Computed values

crystal & case & method & remark & result \\
\hline
V_O near an interface of the Al-doped HfO$_{2}$/SiO$_{2}$/Si(001) stack & 0.2 Å into the amorphous HfO2 from interface 3, the second interface of SiO2 with HfO2, total charge +1, reaction: H in the O vacancy → the vacancy + H on a nearby anion & HISS + transition-state theory with a kT/h prefactor & one path at one site in one model; an end point may not be fully relaxed; more than one step, with one saddle converged; not checked against measurements & log10(k$_{forward}$ [s⁻¹]), ZPE included, at 125 °C -14.6; log10(k$_{forward}$ [s⁻¹]), ZPE included, at 400 °C -3.2 \\
amorphous SiO$_{2}$ surface carrying 4.1 × 10¹⁴ OH/cm² & band of the Si-O stretch of OH bonded to Si (mixed with the motion of the slab's own bonds; the 2nd highest in wavenumber of 3 such; 2 modes per cell) at the reacting site after the step O-H* + HfCl4 → O-HfCl3* + HCl, 1.5 nm² cell & GGA-PBEsol & not checked against measurements; one small patch, and a learned potential made the glass; the product may have lower forms & IR intensity per cell from the dynamic dipole normal to the surface 35 km/mol \\
free-standing (100) slab of polar orthorhombic (Pca21) Hf$_{0.5}$Zr$_{0.5}$O$_{2}$ with 6 cation layers & polar axis c, Hf and Zr in alternate planes, with 2 NH3 taken up on each face per 26 Å² cell & one-shot HSE06 on r2SCAN+rVV10 orbitals and geometries & not checked against measurements; the bare film is only metastable & ΔE per adsorbed NH$_{3}$ with respect to the clean film (negative when adsorption is favored) -0.678 eV \\
reaction Ni(CH2CHCH2)(Cp)* → Ni(Cp)* + CH2CHCH2* on Ni/Si-terminated NiSi(111) precovered with 4.3 I per nm² & 1.16 nm² cell & optB88-vdW//rev-vdW-DF2 & the same calculation in rev-vdW-DF2 missed its lab check on clean surfaces' barriers; the layer rearranges into a higher form than its reference, and a lower one may exist & intrinsic activation energy of the surface step, from the adsorbed reactant 1.09 eV \\